{"formula": "BaCaZnP2", "sg": "#36", "xc": "r²SCAN+rVV10", "a-axis hole effective mass [mₑ]": 0.19, "mh* along b [mₑ]": 1.4, "hole effective mass along c [mₑ]": 1.4}
{"formula": "Ag6Au2In", "sg": "#15", "xc": "r²SCAN", "average net Bader charge per Ag atom [e]": 0.03, "average net Bader charge per Au atom [e]": -0.44, "average net Bader charge per In atom [e]": 0.67}
{"formula": "LaMoO4Cl (lanthanum chloride molybdate)", "sg": "#14", "xc": "r²SCAN", "minimum Mo–O interatomic distance [angstrom]": 1.75, "minimum La–O interatomic distance [angstrom]": 2.48, "minimum La–Cl interatomic distance [angstrom]": 3.01}
{"formula": "Ba3Ga2SnSi", "sg": "Imm2", "xc": "r²SCAN", "average net Bader charge per Ba atom [e]": 1.18, "average net Bader charge per Ga atom [e]": -0.50, "average net Bader charge per Sn atom [e]": -1.23, "average net Bader charge per Si atom [e]": -1.31}
{"formula": "La2PdPtSb2", "sg": "#156", "xc": "r²SCAN+rVV10", "V/N [Å³/atom]": 25.1}
{"formula": "PtAu2Sn4", "sg": "#12", "xc": "r²SCAN", "remark": "metallic, and in good metals electrons carry most of the heat", "B/G ratio": 2.71, "longitudinal sound velocity [km s⁻¹]": 3.45, "transverse wave speed cT [km s⁻¹]": 1.71, "mean sound speed [km s⁻¹]": 1.92, "Debye temperature [K]": 201, "minimum phonon thermal conductivity [W m⁻¹ K⁻¹]": 0.47}
{"formula": "C3H8NNaO6S", "sg": "#14", "xc": "r²SCAN with spin–orbit coupling", "spin-orbit-induced spin splitting in the valence band [meV]": 0.00, "k-linear spin-splitting coefficient of the valence band [eV Å]": 0.00, "spin splitting of the conduction band [meV]": 0.00, "CB spin-splitting coefficient α [eV Å]": 0.00}
{"formula": "Rb3TlCr2O8", "sg": "#164", "xc": "r²SCAN", "average net Bader charge per Rb atom [e]": 0.89, "average net Bader charge per Tl atom [e]": 0.85, "average net Bader charge per Cr atom [e]": 2.16, "average net Bader charge per O atom [e]": -0.98}
{"formula": "CaAu2InAl", "sg": "#129", "xc": "r²SCAN", "average net Bader charge per Ca atom [e]": 1.47, "average net Bader charge per Au atom [e]": -1.75, "average net Bader charge per In atom [e]": 0.28, "average net Bader charge per Al atom [e]": 1.76}
{"formula": "Ca2ZrWO6", "sg": "P21/c", "xc": "r²SCAN+U", "me* at 2° from the ab-plane normal [mₑ]": 1.4, "electron mass 2° off the a-axis [mₑ]": 5.6, "electron effective mass along [010] [mₑ]": 8.8}
{"formula": "KEu2MoO6", "sg": "#12", "xc": "r²SCAN", "Mo magnetic moment [Bohr magnetons]": 0.04}
{"formula": "Ba2AlSbS5", "sg": "#62", "xc": "r²SCAN+rVV10", "pressure coefficient of the band gap dE_g/dP [meV/GPa]": -46.0, "computed dE_g/d ln V [eV]": 1.54, "computed direct-gap volume deformation potential aV [eV]": 1.15, "bulk modulus under hydrostatic loading [GPa]": 33.5}